RPBE on r2SCAN geometries gives Os on the N site (Os(N)) in HfN (space group Fm-3m) (remark: not checked against measurements) a solution energy (against bulk Os and N2) of 7.47 eV. DFT-HSE06 predicts that vanadium on the Ga site in zinc-blende GaAs (space group F-43m) (charge -1, spin 3/2, about C3v symmetry, nucleus: As with 4 Ga at 2.44 to 2.45 Å, 6.08 Å from the atom with the most spin, mean of 3 alike) has a quadrupole coupling eQVzz/h of ⁷⁵As of -7.87 MHz, a field-gradient asymmetry η of 0.04, a net spin on the atom (in its Voronoi cell) of 0.001 electrons, a net s spin on the atom (in its PAW sphere) of 0.001 electrons and a net p spin on the atom (in its PAW sphere) of -0.001 electrons.